Simulation summary

rhombohedral ordered ScTe0.5S0.5 [R-3m, No. 166]; PBEsol+U; calculated band gap 0.00 eV
monoclinic C8H7Cl4N2O2 [P21/m, No. 11], P = 4.5 GPa; HSE06+D3(BJ); calculated band gap 0.00 eV